Compound	Case	Method	Remark	Isotropic part of the 17O hyperfine tensor at the atom with the largest spin, charge state +4 [MHz]
O vacancy with added NH near the a-SiO2/a-InGaZnO4 interface	depth in a-SiO2 = 0.3 Å, relative to interface 1	HSE	one site in one model; the passivant doesn't stay bonded at the defect; this method missed its lab check	-40.8